PBEsol predicts that Zr4CoPd in P4/mmm has a density of electronic states g(E) within roughly 0.2 eV on either side of the Fermi level of 0.897 states/eV per atom, a spin polarisation in the vicinity of the Fermi level of -8.36 % and a maximum site-projected spin moment of 0.540 Bohr magnetons.

SCAN gives BaPt2Au4 in I4/mmm a density of electronic states g(E) within roughly 0.2 eV on either side of the Fermi level of 0.414 states/eV per atom.